Calculated properties

| Compound | Symmetry | Method | net spin moment [μB/atom] |
|---|---|---|---|
| Hf2Ti2VN5 | Imm2 | PBEsol | 0.03 |